First-principles data

At the MEAM (force field) level, Co3NiMn4 (Im-3m) shows a lowest optical phonon at the zone centre (negative if imaginary) of -77.37 cm⁻¹. At the PET-MAD-S 1.6 (machine-learned potential) level, Al3P2As (Imm2) shows a lowest optical phonon at the zone centre (negative if imaginary) of 116.5 cm⁻¹.